Formula & Symmetry & Case & Theory & Result \\
\hline
Cs$_{2}$GeTe$_{3}$ & C2/m, #12 & - & HSE06 hybrid DFT & computed band gap 1.5 eV \\
Zr2Se & Pnnm & (100) surface & r2SCAN+rVV10 & work function 3.9 eV \\
InB$_{3}$O$_{6}$ & P6$_{3}$mc, #186 & - & HSE06 hybrid DFT & computed band gap 6.2 eV \\
Zr2Ti2Co2Al5 & P2/m & - & r2SCAN meta-GGA & shear modulus 74 GPa; Young's modulus 184 GPa \\
Ni$_{31}$Nb & I4/mmm, #139 & - & r2SCAN meta-GGA & bulk modulus 217 GPa \\
Os$_{2}$ZrSc & Fm$\bar{3}$m, #225 & - & r2SCAN meta-GGA & magnetic moment 0.0 μB/atom \\
BiLiBr$_{4}$ & P2/c, #13 & - & r2SCAN+rVV10 & density 5.04 g/cm³; energy above competing phases 20 meV/atom; cohesive energy 2.78 eV/atom \\
Ga$_{2}$BiS$_{4}$ & P4/nnc, #126 & - & r2SCAN+rVV10 & formation energy -0.7 eV/atom \\
SnAc$_{2}$Te(1 0 1) surface & I4$_{1}$/amd, #141 & - & r2SCAN meta-GGA & surface energy 0.6 J/m2 \\
LuGa(BO3)2 & R-3 & - & r2SCAN+rVV10 & volume 10 Å³/atom \\
Hf2AlGe3 & Amm2 & (001) surface & RPBE & adsorption energy of whole N2 in RPBE -0.17 eV \\
GeSiO$_{4}$ & P3$_{1}$21, #152 & - & r2SCANh & magnetic moment 0.0 μB/atom \\